Simulation summary

Ta₂Pt (001) [I4/mmm], 12.7 Å film / TM (remark: doubtful: it includes the strain energy of another functional's geometry) / surface energy γ: 3.76 J/m^2
LaSn₂O₆ [I4̄2m] / MACE-MPA-0 (machine-learned potential) / ΔH_f: -2.02 eV atom⁻¹